Q: What does r2SCAN give for ordered Cs₀.₅K₁.₅PO₃F (Pmn2₁, #31)?
A: The average distance from Cs to its 7 nearest neighbors is 3.051 Å.

Q: What does r2SCAN give for CsKPO₃F (Pnma, #62)?
A: The average distance from Cs to its 7 nearest neighbors is 3.099 Å.